According to a learned potential, on a structure that the potential relaxed and DFT didn't, Sc2Ni3 (#71) has a volume by a learned potential, on a structure that it relaxed and DFT didn't of 15.02 Å³ per atom, a formation energy by a learned potential, on a structure that it relaxed and DFT didn't of -0.458 eV per atom and an energy above rivals by a learned potential, on a structure that it relaxed and DFT didn't of 56 meV per atom.

According to a learned potential, on a structure that the potential relaxed and DFT didn't, LaTi3GeSb3 (#69) has a volume by a learned potential, on a structure that it relaxed and DFT didn't of 21.67 Å³ per atom, a formation energy by a learned potential, on a structure that it relaxed and DFT didn't of -0.761 eV per atom and an energy above rivals by a learned potential, on a structure that it relaxed and DFT didn't of 53 meV per atom.

According to a learned potential, on a structure that the potential relaxed and DFT didn't, CaLaCu2O6 (R32) has a volume by a learned potential, on a structure that it relaxed and DFT didn't of 10.86 Å³ per atom, a formation energy by a learned potential, on a structure that it relaxed and DFT didn't of -1.857 eV per atom and an energy above rivals by a learned potential, on a structure that it relaxed and DFT didn't of 129 meV per atom.

At the a learned potential, on a structure that the potential relaxed and DFT didn't level, BaMgPd (#194) shows a volume by a learned potential, on a structure that it relaxed and DFT didn't of 28.74 Å³ per atom, a formation energy by a learned potential, on a structure that it relaxed and DFT didn't of -0.436 eV per atom and an energy above rivals by a learned potential, on a structure that it relaxed and DFT didn't of 75 meV per atom.

At the a learned potential, on a structure that the potential relaxed and DFT didn't level, Cs3W2Tc4As6 (I4/mmm) shows a volume by a learned potential, on a structure that it relaxed and DFT didn't of 23.42 Å³ per atom, a formation energy by a learned potential, on a structure that it relaxed and DFT didn't of -0.257 eV per atom and an energy above rivals by a learned potential, on a structure that it relaxed and DFT didn't of 110 meV per atom.

According to a learned potential, on a structure that the potential relaxed and DFT didn't, Fe2AlSi2 (#164) has a volume by a learned potential, on a structure that it relaxed and DFT didn't of 12.47 Å³ per atom, a formation energy by a learned potential, on a structure that it relaxed and DFT didn't of -0.201 eV per atom and an energy above rivals by a learned potential, on a structure that it relaxed and DFT didn't of 185 meV per atom.

At the a learned potential, on a structure that the potential relaxed and DFT didn't level, TlCuSiTe4 (#82) shows a volume by a learned potential, on a structure that it relaxed and DFT didn't of 29.65 Å³ per atom, a formation energy by a learned potential, on a structure that it relaxed and DFT didn't of -0.135 eV per atom and an energy above rivals by a learned potential, on a structure that it relaxed and DFT didn't of 22 meV per atom.

According to a learned potential, on a structure that the potential relaxed and DFT didn't, BaCu2MnO6 (#148) has a volume by a learned potential, on a structure that it relaxed and DFT didn't of 13.40 Å³ per atom, a formation energy by a learned potential, on a structure that it relaxed and DFT didn't of -1.459 eV per atom and an energy above rivals by a learned potential, on a structure that it relaxed and DFT didn't of 111 meV per atom.